DFT results

Crystal & Space group & Method & net magnetic moment μ [μ_B/atom] \\
\hline
MgNaBO₃ & C2/c, no. 15 & hybrid DFT (HSE06) & 0.00 \\